Computed values

Task: estimate the r²SCAN+rVV10 result for the etch step (*N)SiF3 + HF(g) + H2O(g) → *NH + H2O(g) + SiF4(g) (HF breaking the last Si-N back bond, with H2O as the proton's relay; once the site has reacted with 2 HF; the site also has a dative bond) on β-Si3N4(0001) surface with 6.0 NH2 and 6.0 NH groups per nm² (1.50 nm² supercell) (remark: the reference surface relaxed to a lower form).
Answer: length of the new N-H bond in the product 1.01 Å